DFT results

## Be4Al4C5 (P-3m1)
DFT (r2SCAN) results
magnetic moment: 0.00 μB/atom

## orthorhombic In$_{2}$TeSe$_{5}$ (P2$_{1}$2$_{1}$2)
r2SCAN+rVV10 results
mass per unit volume: 5.13 g/cc
formation energy with respect to competing phases: 144 meV per atom
cohesive energy E$_{c}$: 2.95 eV atom⁻¹

## monoclinic lanthanum manganese nitride (LaMnN$_{2}$) (C2)
DFT (r2SCAN) results
mass loss as N$_{2}$ in the first decomposition step: 2.4 %

## colquiriite LiCaAlF$_{6}$
r2SCAN+rVV10 results
heat of formation: -3.90 eV atom⁻¹

## rhombohedral chromium selenide (Cr$_{3}$Se$_{4}$) (R$\bar{3}$)
DFT (r2SCAN) results
largest atomic magnetic moment: 2.80 μB
volume magnetization μ$_{0M}$: 0.00 T
energy change from FM to the most stable non-FM ordering: -85 meV per magnetic atom
observed: Cr3Se4 (C2/m): ordered moment 3 μB (for Cr, 4.2 K, Cr II site)

## orthorhombic intermetallic Th$_{2}$Fe$_{2}$In (Cmmm), (010)-oriented surface
DFT (r2SCAN) results
vacuum work function: 3.81 eV

## PdGaAl (F-43m)
DFT (r2SCAN) results
magnetic moment: 0.00 μB/atom

## tetragonal Mg$_{4}$Ni$_{2}$GeO$_{8}$ (I4/mmm), (101)-oriented surface
DFT (r2SCAN) results
surface formation energy: 2.36 J/m2

## orthorhombic neodymium yttrium scandium oxide (NdYSc$_{2}$O$_{6}$) (Ibca)
DFT (r2SCAN) results
heat of formation: -3.73 eV atom⁻¹

## Zr3Os3BeSi2 (P-62m), (21-31) surface
DFT (r2SCAN) results
surface formation energy: 2.84 J/m2

## monoclinic FePdSnGeS$_{4}$ (P2$_{1}$)
r2SCAN+rVV10 results
heat of formation: -0.48 eV atom⁻¹

## tetragonal nickel germanide (Ni$_{9}$Ge) (P4/mmm)
DFT (r2SCAN) results
B$_{0}$: 212 GPa

## Ni3Pt2Cu3 (R-3m), double counting: fixed, bands: pbesol, kelvin: 600
PBEsol+DMFT at 600 K with a fixed double counting, paramagnetic results
band gap of the paramagnetic state from DMFT: 0.0 eV
effective mass enhancement from dynamical mean-field theory: 1.67
coefficient of the T-linear electronic heat capacity per formula unit in DMFT: 43.2 mJ/(mol K²)
largest persistent on-site moment along one axis in the paramagnetic DMFT solution: 0.30 μB
largest DMFT instantaneous on-site magnetic moment (z component): 1.04 μB

## monoclinic scandium tin selenide (Sc$_{2}$SnSe$_{5}$) (C2/m)
r2SCAN+rVV10 results
mass per unit volume: 4.96 g/cc
formation energy with respect to competing phases: 44 meV per atom
cohesive energy E$_{c}$: 4.53 eV atom⁻¹

## monoclinic lanthanum yttrium nickel telluride (LaYNi$_{2}$Te$_{5}$) (C2)
r2SCAN+rVV10 results
mass per unit volume: 6.81 g/cc
formation energy with respect to competing phases: 61 meV per atom
cohesive energy E$_{c}$: 4.46 eV atom⁻¹
Fermi-level density of states: 0.28 per eV per atom

## LiAgBeSiS4 (Pc)
r2SCANh results
atomic volume: 18.6 Å^3/atom